DFT results

When V₂RhPt₈ (C2/m) is calculated with r2SCAN with spin–orbit coupling, the MCA constant is 3.41 MJ/m³ and the magneto-crystalline anisotropy energy E_MCA is 1.7 meV per magnetic atom.
When Ba₂PdIrO₆ (I4/m) is calculated with r²SCAN, the absolute value of the nuclear quadrupole coupling constant of iridium is 380 MHz and the highest-frequency Ir NQR line is 190 MHz.
We ran r2SCAN+rVV10 with HSE06 band edges on P-62m TaN(10-10) on Pmn21 Cu2MgSiS4(110) (remark: this method failed a lab check: a barrier's change between two metals on one substrate) and found that its n-type Schottky barrier is 1.43 eV and its p-type Schottky barrier is 1.68 eV.
When TiMnCo₂Ir₂Ga₂ (P4̄m2) is calculated with r²SCAN, the ηQ(Co) is 0.21.
We ran r²SCAN on HfAuIn (I4/mmm) and found that its absolute value of the nuclear quadrupole coupling constant of gold is 204 MHz and its highest-frequency Au NQR line is 102 MHz.
When Ca₂AuZn₃ (Fmmm) is calculated with r²SCAN, the Au-site Vzz is 26.4 ×10²¹ V/m², the ηQ(Au) is 0.01, the absolute value of the nuclear quadrupole coupling constant of gold is 349 MHz and the highest-frequency Au NQR line is 174 MHz.
When Ni₄IrCu₄ (I4/mmm) is calculated with r²SCAN, the Curie point is 171 K, the spin-wave stiffness is 266 meV Å² and the exchange stiffness constant is 2.8 pJ/m.
When Se₂F (P1) is calculated with r2SCAN+rVV10 shifted to the HSE06 gap, the direct absorption coefficient at 589 nm is 7.9 per μm.